Calculated properties

* Ir2Sn (space group P63/mmc), at 10 GPa: PBEsol calculated VBM–CBM gap 0.00 eV